Crystal	Theory	Remark	Static relative permittivity
Nb2O5-SiO2-TeO2 glass (21.2 mol% Nb2O5 and 8.5 mol% SiO2, balance TeO2)	DFT-r2SCAN	a learned potential made the glass	22.4